First-principles data

## shorted MIM capacitor with a wurtzite Al₀.₆₇Sc₀.₃₃N(0001) dielectric and Al(111) electrodes, 8 cation planes thick, ordered alloy with zigzag chains of the rarer cation, fcc Al strained to fit the film, abrupt single-domain model, with 1/3 F added for each outermost cation at its top interface, polarized away from the top interface, at the interface that the polarization points away from
r²SCAN+rVV10 results
remark: not checked against measurements; an electrode reconstructed
maximum N–cation rumpling at the film's termination (positive for N outward): 0.67 Å